Relaxed structures from a DFT study of Zn on Hf's site near the interface of amorphous HfO2 on amorphous In3GaZn2O8

They can include metastable forms and reference structures, such as a clean host or a free molecule. Learned potentials proposed many of the starting structures, and made any amorphous part.

A periodic cell (Ga10Hf39In30O160Zn21, charge +2), relaxed in r2SCAN:
260
Lattice="11 0 0 0 11 0 0 0 26.6804" pbc="T T T"
O 5.11 3.278 0.064
O 2.697 0.63 0.163
In 1.701 9.52 0.231
O 4.317 5.913 0.327
Zn 4.411 1.579 0.656
Ga 0.833 4.077 0.698
O 3.4 8.414 0.722
O 10.463 5.375 0.844
O 5.567 0 0.854
In 9.576 1.932 1.077
O 0.345 7.881 1.121
O 6.944 5.315 1.436
Zn 6.89 7.432 1.472
O 8.833 7.339 1.623
O 7.539 9.571 1.567
In 9.704 9.399 1.803
O 1.911 5.08 1.946
O 0.521 2.7 1.962
Zn 5.678 3.866 1.96
O 0.742 10.262 2.046
Zn 7.091 0.391 2.113
In 3.643 6.533 2.126
In 4.732 9.519 2.076
In 1.829 1.044 2.27
In 8.82 5.256 2.332
Ga 0.711 6.495 2.343
O 3.547 2.24 2.45
O 9.149 0.41 2.495
O 6.313 2.124 2.686
O 9.059 3.212 2.813
O 5.365 7.631 2.784
O 3.153 10.49 3.12
Zn 3.031 3.877 3.331
O 4.66 4.976 3.329
O 2.093 7.333 3.29
O 10.512 5.884 3.614
O 5.836 10.629 3.62
Zn 4.517 1.075 3.746
In 1.587 9.235 3.802
O 10.275 9.097 3.928
Zn 7.654 2.383 4.011
In 10.966 3.53 3.979
O 0.667 1.359 4.253
O 7.928 5.613 4.275
In 9.954 0.144 4.539
In 5.794 6.463 4.596
In 9.244 7.374 4.669
O 1.866 3.911 4.856
O 8.033 0.682 5.024
O 7.266 8.009 4.96
O 3.579 1.402 5.407
In 6.67 9.883 5.374
O 9.83 3.704 5.689
O 3.894 6.853 5.723
O 7.104 3.063 5.767
Ga 8.124 4.633 5.869
O 1.901 9.124 5.854
In 1.602 1.379 6.177
In 2.646 5.244 6.261
O 6.283 5.41 6.359
O 4.771 9.687 6.404
O 10.775 0.096 6.518
O 9.917 7.957 6.545
Ga 3.441 8.398 6.614
Ga 4.269 0.424 6.809
Zn 5.526 3.55 6.871
In 7.673 1.385 7.04
Zn 0.33 9.204 6.973
O 7.493 10.319 7.247
O 5.582 1.56 7.412
O 3.85 4.157 7.523
O 8.781 5.352 7.473
O 1.04 5.565 7.492
In 10.573 4.026 7.709
O 2.743 0.394 7.817
O 0.894 2.35 7.924
Ga 9.137 7.106 7.928
O 9.131 2.319 8.13
Zn 6.476 6.019 8.152
O 3.003 8.069 8.435
In 10.422 0.605 8.574
O 6.371 4.033 8.797
O 7.542 7.575 8.757
O 0.565 9.749 8.876
Zn 1.404 6.705 9.019
In 7.058 9.685 9.139
O 10.396 7.039 9.274
Zn 5.431 1.296 9.418
Zn 2.143 2.057 9.37
In 2.689 9.955 9.419
In 4.38 4.436 9.589
O 4.945 10.383 9.608
O 7.304 1.158 9.701
O 9.113 10.049 9.742
In 8.047 3.357 9.775
O 10.059 4.269 9.815
O 5.361 6.376 9.758
O 4.017 2.434 9.904
O 2.692 5.636 10.192
Ga 10.542 8.807 10.275
O 10.505 1.226 10.548
In 3.774 7.362 10.647
O 2.308 0.521 10.705
O 1.278 7.869 10.742
Ga 9.805 5.938 10.796
In 7.001 7.067 11.067
O 1.67 3.002 11.192
O 8.013 5.272 11.182
O 6.608 9.096 11.165
In 8.59 0.572 11.257
O 9.17 7.69 11.333
In 10.63 3.079 11.637
O 3.473 9.156 11.557
Ga 5.105 10.127 11.588
O 8.518 2.696 11.771
Zn 0.83 0.418 11.903
In 3.579 1.956 11.952
O 4.063 4.088 12.079
In 2.056 4.846 12.088
O 10.882 9.701 12.075
O 5.423 0.898 12.228
O 10.882 5.261 12.177
O 5.245 6.818 12.451
In 1.371 8.313 12.797
Zn 8.09 4.234 12.918
O 8.107 10.698 13.048
In 9.147 8.794 13.119
O 10.761 1.479 13.161
Ga 4.992 5.157 13.22
O 2.259 6.464 13.445
O 2.518 0.935 13.489
O 5.174 9.858 13.642
O 6.407 4.147 13.757
O 1.185 3.853 13.925
O 10.677 7.543 13.928
Zn 5.81 8.029 13.939
O 7.67 7.644 13.967
Hf 6.338 0.423 14.216
Zn 3.361 10.352 14.346
O 9.27 4.598 14.398
Hf 0.072 5.623 14.394
Zn 9.721 0.671 14.662
Hf 1.166 1.993 14.706
O 2.239 8.764 14.696
O 5.184 1.944 15.046
O 4.33 5.311 14.972
O 8.036 0.395 15.413
Hf 3.102 6.953 15.385
O 0.441 10.942 15.375
Zn 8.3 6.733 15.504
O 10.362 2.394 15.636
O 4.87 7.974 15.638
Hf 5.816 3.908 15.73
O 1.505 5.82 15.949
O 5.788 10.764 16.144
O 2.439 2.405 16.204
O 7.478 2.798 16.345
O 7.006 5.426 16.342
O 9.996 5.971 16.264
O 3.065 10.773 16.267
Hf 9.228 3.9 16.421
Hf 1.342 9.734 16.667
Hf 4.329 1.232 16.831
O 7.628 7.941 17.004
Hf 5.785 8.932 17.162
Hf 7.775 0.932 17.329
O 4.671 3.402 17.312
O 2.481 7.837 17.295
O 10.785 8.308 17.364
O 0.093 4.075 17.584
Hf 0.63 6.446 17.705
O 9.461 10.698 17.661
Hf 1.985 3.327 17.906
O 8.605 4.651 18.229
O 5.934 1.278 18.308
O 9.217 2.085 18.254
Hf 7.059 6.05 18.307
Hf 9.017 8.818 18.312
O 5.289 7.366 18.382
O 4.465 9.88 18.486
O 7.194 10.019 18.483
O 1.271 10.669 18.461
O 3.343 1.893 18.654
O 2.161 5.165 18.742
O 0.877 2.125 19.116
Hf 10.465 0.554 19.243
O 5.968 4.824 19.298
Hf 3.58 8.12 19.345
Hf 5.224 3.002 19.432
Hf 10.045 3.662 19.45
O 10.65 5.851 19.504
O 8.326 7.191 19.474
O 1.448 7.686 19.71
O 9.993 9.478 19.975
Hf 5.869 10.646 20.009
Hf 2.489 0.659 20.065
O 6.816 2.513 20.515
O 4.53 1.053 20.667
O 9.822 1.928 20.715
O 8.709 4.495 20.745
Hf 1.504 5.757 20.663
O 3.591 6.575 20.674
O 2.708 9.678 20.687
O 5.079 8.978 20.854
O 0.635 0.159 20.999
O 0.478 3.978 21.038
O 4.267 3.691 21.14
Hf 9.263 6.347 21.139
Hf 0.686 9.055 21.163
O 7.332 10.664 21.326
O 2.304 1.896 21.695
O 0.072 6.953 21.878
Hf 7.492 3.515 22.047
Hf 0.325 2.118 22.097
O 8.009 7.621 22.098
Hf 4.355 5.465 22.238
O 6.377 5.211 22.375
Hf 4.17 2.13 22.638
O 2.237 5.605 22.557
Hf 3.892 9.079 22.554
Hf 8.162 9.549 22.648
O 1.931 8.534 22.782
O 10.186 9.38 22.763
O 4.337 10.993 22.874
O 8.795 5.325 23.126
O 6.21 2.36 23.278
O 8.911 2.598 23.295
O 4.835 7.353 23.251
O 0.491 0.698 23.723
O 4.055 4.019 23.68
O 0.484 3.236 23.82
Hf 7.182 6.628 23.77
Hf 1.318 6.861 23.832
O 7.166 8.71 24.241
O 8.581 10.917 24.247
O 3.183 1.711 24.439
Hf 9.783 4.12 24.524
Hf 7.535 1.702 24.714
Hf 10.479 10.181 24.652
O 3.689 9.224 24.764
Zn 4.152 0.08 24.904
O 10.886 5.873 24.888
O 5.708 5.806 25.012
O 2.81 6.342 25.038
O 6.078 0.291 25.079
O 0.532 8.428 25.206
Hf 1.319 1.794 25.278
O 8.054 3.517 25.54
O 8.317 6.4 25.505
Hf 3.877 4.449 25.638
Hf 4.446 7.513 25.585
Hf 7.219 9.91 26.086
O 0.305 0.191 26.21
O 10.618 2.92 26.191
O 2.155 3.572 26.196
Zn 6.962 4.937 26.246
O 9.257 9.162 26.207
Hf 10.025 7.135 26.315
O 8.072 0.929 26.65
O 6.027 8.318 26.606

A periodic cell (Ga10Hf39In30O160Zn21, charge +2), relaxed in r2SCAN:
260
Lattice="11 0 0 0 11 0 0 0 26.6804" pbc="T T T"
O 7.868 0.953 0.051
O 5.936 8.354 0.066
In 1.687 9.276 0.153
O 4.396 5.668 0.362
O 5.317 0.221 0.487
Ga 0.893 4.104 0.726
O 3.424 8.257 0.67
O 10.543 5.411 0.915
In 9.633 1.878 0.957
Zn 5.033 2.131 1.034
O 0.407 7.819 1.084
O 7.009 5.408 1.546
O 7.511 9.612 1.48
O 8.903 7.356 1.602
Zn 6.965 7.498 1.6
In 9.67 9.419 1.784
In 4.833 9.474 1.849
In 1.896 0.983 1.901
O 0.607 2.639 1.909
O 0.716 10.242 1.861
O 1.965 5.075 1.978
Zn 7.222 0.467 2.116
In 3.673 6.505 2.102
O 3.583 2.207 2.346
In 8.929 5.277 2.36
Ga 0.743 6.486 2.379
O 9.228 0.439 2.469
O 6.415 2.348 2.489
Zn 5.983 4.199 2.589
O 9.152 3.211 2.774
O 5.351 7.645 2.806
O 3.163 10.45 2.816
Zn 3.034 3.816 3.297
O 2.127 7.38 3.257
O 5.8 10.729 3.371
O 4.59 5.049 3.53
O 10.538 5.952 3.666
In 1.563 9.296 3.657
Zn 4.269 0.873 3.758
O 10.288 9.118 3.877
Zn 7.742 2.421 3.955
In 0.017 3.382 3.981
O 0.693 1.28 4.249
O 7.909 5.636 4.264
In 9.937 0.145 4.507
In 5.761 6.618 4.696
In 9.263 7.404 4.663
O 1.872 3.951 4.795
O 7.295 8.121 4.833
O 7.984 0.704 4.938
In 6.628 9.978 5.225
O 3.51 1.362 5.409
O 9.823 3.667 5.646
O 7.076 3.11 5.691
O 3.835 6.942 5.68
O 1.852 9.364 5.717
Ga 8.131 4.655 5.855
In 1.549 1.165 6.204
In 2.628 5.285 6.206
O 4.736 9.751 6.229
O 6.307 5.508 6.382
O 10.648 0.064 6.512
O 9.921 7.948 6.549
Ga 3.346 8.515 6.491
Ga 4.269 0.449 6.834
Zn 5.526 3.621 6.857
In 7.634 1.419 6.981
Zn 0.329 9.202 6.959
O 7.392 10.355 7.165
O 5.555 1.622 7.391
O 3.851 4.251 7.494
O 8.83 5.325 7.452
O 1.049 5.539 7.49
In 10.598 3.987 7.673
O 2.759 0.328 7.857
O 0.873 2.266 7.914
Ga 9.159 7.069 7.933
O 9.092 2.339 8.083
Zn 6.381 6.075 8.195
O 2.832 8.127 8.227
In 10.345 0.601 8.562
O 7.549 7.565 8.743
O 6.338 4.096 8.797
O 0.517 9.78 8.851
Zn 1.48 6.751 8.981
In 7.026 9.68 9.071
Zn 2.149 1.955 9.347
O 10.427 7.036 9.279
Zn 5.403 1.313 9.401
In 2.664 9.822 9.492
In 4.322 4.475 9.567
O 4.963 10.385 9.581
O 7.279 1.202 9.656
In 8.026 3.379 9.738
O 9.06 10.042 9.706
O 10.061 4.256 9.794
O 5.287 6.439 9.841
O 3.993 2.456 9.892
O 2.655 5.663 10.238
Ga 10.522 8.819 10.245
O 10.441 1.202 10.53
O 2.32 0.468 10.727
O 1.336 8.014 10.701
Ga 9.816 5.925 10.778
In 7.022 7.084 11.023
In 3.776 7.203 11.125
In 8.512 0.571 11.222
O 1.659 2.959 11.204
O 8.021 5.276 11.162
O 6.652 9.117 11.153
O 9.18 7.683 11.329
In 10.605 3.045 11.582
O 3.539 9.167 11.59
Ga 5.148 10.133 11.563
O 8.493 2.697 11.742
Zn 0.782 0.407 11.854
In 3.576 1.927 11.943
O 4.062 4.088 12.091
In 2.036 4.795 12.116
O 10.837 9.706 12.078
O 5.443 0.887 12.231
O 10.88 5.25 12.179
O 5.41 6.782 12.561
In 1.358 8.354 12.793
Zn 8.058 4.216 12.887
O 8.087 10.718 13.031
In 9.146 8.811 13.105
O 10.815 1.52 13.162
O 2.606 6.604 13.197
Ga 5.003 5.111 13.261
O 2.605 0.995 13.582
O 5.203 9.855 13.688
O 6.407 4.084 13.785
O 10.716 7.511 13.876
O 1.226 3.933 13.97
Zn 5.866 8.052 14.041
O 7.726 7.722 14.074
Hf 6.368 0.402 14.231
O 9.2 4.594 14.402
Hf 10.97 5.594 14.38
Zn 3.382 10.368 14.384
Zn 9.761 0.73 14.653
Hf 1.186 2.035 14.707
O 2.234 8.775 14.704
O 4.339 5.297 15.005
O 5.191 1.917 15.078
Hf 3.15 6.979 15.344
O 8.097 0.345 15.406
O 0.493 10.983 15.392
Zn 8.272 6.734 15.571
O 10.391 2.427 15.666
O 4.882 7.996 15.72
Hf 5.832 3.875 15.754
O 1.476 5.931 15.841
O 5.847 10.754 16.209
O 2.443 2.384 16.262
O 7.492 2.749 16.348
O 9.974 5.945 16.27
Hf 9.208 3.883 16.431
O 7.013 5.388 16.382
O 3.128 10.698 16.36
Hf 1.323 9.74 16.671
Hf 4.349 1.218 16.842
O 7.62 7.91 17.08
Hf 7.819 0.874 17.318
O 2.508 7.811 17.308
O 10.804 8.256 17.343
Hf 5.82 8.945 17.291
O 4.701 3.391 17.359
O 0.092 4.084 17.606
Hf 0.592 6.367 17.661
O 9.54 10.649 17.677
Hf 1.953 3.26 17.968
O 5.959 1.272 18.311
O 8.602 4.598 18.254
Hf 9.059 8.775 18.336
O 9.175 2.007 18.365
Hf 7.053 5.989 18.364
O 5.276 7.29 18.4
O 7.262 10.036 18.518
O 1.339 10.589 18.51
O 3.356 1.848 18.693
O 2.152 5.162 18.715
O 4.588 9.779 18.755
O 0.814 2.056 19.108
Hf 3.474 8.041 19.187
Hf 10.449 0.485 19.334
Hf 5.206 2.967 19.43
O 6.044 4.742 19.438
Hf 10.017 3.63 19.473
O 10.627 5.834 19.535
O 8.303 7.151 19.507
O 1.419 7.681 19.738
O 10.095 9.37 19.957
Hf 2.59 0.507 20.067
Hf 6.215 10.964 20.156
O 6.754 2.209 20.557
Hf 1.491 5.749 20.645
O 3.634 6.599 20.605
O 4.53 0.994 20.76
O 9.85 1.924 20.821
O 8.698 4.42 20.824
O 2.927 9.537 20.751
O 0.717 0.069 21.021
O 0.537 3.958 20.999
O 4.25 3.663 21.107
O 7.956 10.841 21.072
Hf 9.247 6.325 21.179
Hf 0.695 8.994 21.227
O 2.321 1.866 21.603
O 5.807 9.565 21.664
O 0.067 6.962 21.915
Hf 7.44 3.353 22.027
Hf 0.405 2.104 22.061
Hf 4.387 5.47 22.144
O 7.956 7.616 22.107
O 6.401 5.078 22.429
O 2.271 5.639 22.523
Hf 4.096 2.14 22.643
Hf 4.001 9.114 22.631
Hf 7.856 9.592 22.581
O 1.957 8.541 22.829
O 9.951 9.424 22.791
O 4.127 0.071 23.115
O 8.868 5.415 23.124
O 4.827 7.284 23.184
O 6.082 2.218 23.302
O 8.603 2.691 23.56
O 4.027 4.065 23.607
O 0.468 0.655 23.703
O 0.297 3.227 23.773
Hf 7.216 6.572 23.761
Hf 1.368 6.865 23.834
O 7.022 8.585 24.35
O 8.2 10.893 24.326
O 3.026 1.877 24.427
Hf 9.66 4.227 24.608
Hf 10.273 10.255 24.604
O 3.745 9.136 24.755
O 10.941 5.904 24.922
Zn 3.634 0.094 24.992
Hf 7.192 1.966 25.024
O 5.739 5.812 25.017
O 2.837 6.297 25.075
Hf 1.071 1.883 25.245
O 0.49 8.543 25.174
O 8.375 6.273 25.513
Hf 3.91 4.325 25.57
Hf 4.494 7.425 25.574
O 5.6 0.192 25.701
O 8.085 3.587 25.823
O 5.452 3.034 26.076
Hf 7.275 9.808 26.07
O 10.726 0.571 26.171
O 10.637 3.155 26.212
O 9.233 9.119 26.174
O 2.219 3.485 26.262
Hf 10.042 7.123 26.335
O 2.319 0.314 26.449
Zn 6.856 4.989 26.385

A periodic cell (Ga10Hf39In30O160Zn21, charge +1, net moment 1 μB), relaxed in r2SCAN:
260
Lattice="11 0 0 0 11 0 0 0 26.6804" pbc="T T T"
O 5.974 8.309 0.004
In 1.656 9.319 0.193
O 4.371 5.804 0.351
Ga 0.871 4.018 0.664
O 3.4 8.315 0.711
O 5.281 0.041 0.751
O 10.526 5.356 0.874
In 9.576 1.823 0.958
Zn 4.986 1.962 1.057
O 0.356 7.8 1.084
O 6.977 5.326 1.443
Zn 6.905 7.417 1.497
O 7.474 9.575 1.505
O 8.845 7.311 1.574
In 9.633 9.377 1.756
O 0.567 2.618 1.902
O 1.964 5.029 1.874
O 0.671 10.21 1.905
In 4.755 9.49 2.029
Zn 7.095 0.406 2.091
In 1.846 0.958 2.06
In 3.641 6.516 2.116
In 8.877 5.227 2.315
Ga 0.707 6.41 2.314
O 3.555 2.165 2.434
O 9.14 0.386 2.461
O 6.404 2.283 2.501
Zn 5.938 4.133 2.504
O 9.113 3.17 2.755
O 5.353 7.618 2.795
O 3.082 10.416 3.008
Zn 3.012 3.814 3.28
O 2.062 7.297 3.255
O 4.585 5.027 3.478
O 5.79 10.706 3.543
O 10.5 5.887 3.614
In 1.491 9.202 3.703
Zn 4.265 0.876 3.839
O 10.236 9.071 3.871
Zn 7.713 2.371 3.962
In 10.974 3.397 3.969
O 0.662 1.272 4.236
O 7.88 5.602 4.232
In 9.917 0.111 4.498
In 5.75 6.578 4.687
In 9.232 7.348 4.657
O 1.838 3.972 4.761
O 7.274 8.078 4.882
O 7.999 0.684 4.977
In 6.637 9.937 5.319
O 3.479 1.362 5.481
O 9.791 3.656 5.638
O 7.04 3.084 5.684
O 3.818 6.918 5.666
Ga 8.091 4.63 5.849
O 1.825 9.281 5.753
In 1.521 1.142 6.216
In 2.602 5.263 6.209
O 4.727 9.718 6.313
O 6.299 5.489 6.377
O 10.647 0.035 6.503
O 9.899 7.915 6.537
Ga 3.341 8.476 6.526
Ga 4.242 0.42 6.89
Zn 5.497 3.592 6.87
In 7.616 1.419 6.99
Zn 0.301 9.165 6.977
O 7.43 10.346 7.216
O 5.545 1.586 7.413
O 8.808 5.308 7.444
O 3.827 4.242 7.5
O 1.018 5.525 7.477
In 10.576 3.974 7.669
O 2.719 0.296 7.889
O 0.853 2.253 7.913
Ga 9.146 7.047 7.936
O 9.081 2.329 8.084
Zn 6.378 6.052 8.193
O 2.844 8.094 8.266
In 10.317 0.58 8.559
O 6.329 4.08 8.803
O 7.54 7.548 8.751
O 0.49 9.762 8.854
Zn 1.473 6.729 8.975
In 7.015 9.66 9.103
O 10.418 7.025 9.28
Zn 5.402 1.304 9.427
Zn 2.133 1.937 9.352
In 2.633 9.799 9.519
In 4.311 4.464 9.568
O 4.958 10.376 9.605
O 7.276 1.214 9.688
O 9.047 10.031 9.73
In 8.018 3.364 9.754
O 10.052 4.246 9.797
O 5.281 6.425 9.844
O 3.98 2.445 9.892
O 2.651 5.658 10.24
Ga 10.512 8.801 10.258
O 10.431 1.204 10.518
O 2.315 0.457 10.745
O 1.341 8.03 10.709
Ga 9.811 5.914 10.778
In 7.015 7.066 11.028
In 3.768 7.208 11.109
In 8.518 0.568 11.239
O 1.661 2.964 11.205
O 8.015 5.262 11.164
O 6.639 9.094 11.172
O 9.172 7.666 11.336
In 10.611 3.037 11.587
O 3.538 9.16 11.628
Ga 5.145 10.128 11.581
Zn 0.759 0.393 11.841
O 8.501 2.693 11.767
In 3.565 1.919 11.944
O 4.066 4.085 12.092
In 2.04 4.8 12.114
O 10.814 9.702 12.081
O 5.44 0.887 12.24
O 10.883 5.25 12.179
O 5.399 6.79 12.564
In 1.373 8.378 12.796
Zn 8.072 4.22 12.898
O 8.063 10.705 13.032
In 9.139 8.81 13.103
O 10.841 1.519 13.166
O 2.594 6.609 13.212
Ga 4.998 5.117 13.256
O 2.644 1.009 13.614
O 5.215 9.858 13.708
O 6.416 4.114 13.789
O 10.729 7.531 13.876
O 1.25 3.954 13.977
O 7.73 7.716 14.075
Zn 5.872 8.051 14.05
Hf 6.379 0.413 14.226
O 9.225 4.609 14.4
Hf 10.996 5.619 14.373
Zn 3.4 10.379 14.4
Zn 9.806 0.735 14.688
Hf 1.201 2.056 14.696
O 2.251 8.788 14.72
O 4.343 5.314 15.002
O 5.217 1.943 15.085
O 8.113 0.397 15.398
Hf 3.171 7 15.353
O 0.531 10.987 15.41
Zn 8.294 6.75 15.578
O 10.439 2.437 15.682
O 4.904 8.011 15.744
Hf 5.848 3.911 15.754
O 1.505 5.952 15.848
O 5.871 10.781 16.222
O 2.476 2.383 16.254
O 7.506 2.797 16.349
O 10.004 5.974 16.252
Hf 9.253 3.886 16.408
O 6.986 5.452 16.377
O 3.174 10.692 16.392
Hf 1.361 9.759 16.693
Hf 4.36 1.25 16.835
O 7.639 7.956 17.08
Hf 7.827 0.909 17.31
O 2.539 7.836 17.349
Hf 5.84 8.975 17.312
O 4.691 3.431 17.351
O 10.83 8.287 17.352
O 0.13 4.132 17.593
Hf 0.611 6.393 17.654
O 9.555 10.693 17.661
Hf 1.992 3.298 17.942
O 8.643 4.658 18.205
O 5.963 1.311 18.311
O 9.202 2.06 18.317
Hf 9.083 8.825 18.337
Hf 7.092 6.029 18.351
O 5.302 7.334 18.435
O 7.28 10.081 18.52
O 1.37 10.639 18.526
O 3.375 1.886 18.701
O 2.173 5.186 18.732
O 4.647 9.81 18.842
O 0.845 2.114 19.088
Hf 3.503 8.081 19.249
Hf 10.479 0.54 19.302
Hf 5.223 3.016 19.405
Hf 10.04 3.676 19.437
O 6.084 4.762 19.392
O 10.658 5.888 19.518
O 8.339 7.206 19.502
O 1.463 7.728 19.795
O 10.142 9.428 19.938
Hf 2.58 0.583 20.099
Hf 6.198 0 20.166
O 6.772 2.257 20.535
Hf 1.501 5.776 20.647
O 3.664 6.605 20.632
O 8.68 4.495 20.731
O 4.532 1.067 20.79
O 9.86 1.96 20.753
O 2.93 9.623 20.818
O 0.721 0.142 21.034
O 0.468 4.019 21.032
O 7.945 10.806 21.046
O 4.284 3.769 21.096
Hf 9.27 6.357 21.163
Hf 0.705 9.052 21.256
O 2.295 2.031 21.573
O 5.741 9.74 21.837
O 0.084 6.976 21.918
Hf 7.465 3.453 21.971
Hf 0.373 2.14 22.065
O 7.95 7.603 22.097
Hf 4.353 5.546 22.231
O 6.369 5.159 22.423
Hf 4.149 2.27 22.543
O 2.253 5.645 22.536
Hf 7.856 9.572 22.568
O 10.015 9.362 22.743
Hf 3.95 9.245 22.801
O 1.954 8.579 22.888
O 3.523 0.342 23.145
O 8.855 5.359 23.084
O 6.116 2.335 23.213
O 4.684 7.39 23.236
O 8.748 2.631 23.329
O 0.501 0.608 23.702
O 3.942 4.021 23.657
O 0.374 3.178 23.817
Hf 7.252 6.559 23.806
Hf 1.323 6.873 23.832
O 8.411 10.896 24.209
O 3.238 1.27 24.256
O 7.103 8.573 24.32
Hf 9.677 4.156 24.551
Hf 10.321 10.166 24.575
Hf 7.362 1.704 24.735
O 5.989 0.181 24.948
O 10.907 5.872 24.892
O 3.832 9.288 24.852
O 5.696 5.826 24.978
O 2.787 6.343 25.089
O 0.5 8.485 25.203
Hf 1.075 1.721 25.289
O 8.368 6.194 25.507
O 8.033 3.467 25.598
Hf 3.846 4.425 25.622
Hf 4.473 7.471 25.591
Zn 4.178 0.066 25.72
Hf 7.169 9.87 26.035
O 10.754 0.462 26.172
O 10.602 3.04 26.192
O 2.212 3.372 26.151
O 9.193 9.096 26.151
O 5.262 3.161 26.28
Zn 6.756 4.739 26.301
Hf 10.003 7.096 26.316
O 2.351 0.396 26.596
O 7.877 0.909 26.67
